At the DFT-r2SCAN level, the 119Sn Mössbauer spectrum of Mg5AgSn4 (P4/mmm) shows a ⟨δ⟩ relative to CaSnO3 or SnO2 of 2.47 mm/s. At the DFT-r2SCAN level, the 119Sn Mössbauer spectrum of Sr2ScPt4Sn3 (P-4m2) shows a ⟨δ⟩ relative to CaSnO3 or SnO2 of 1.61 mm/s.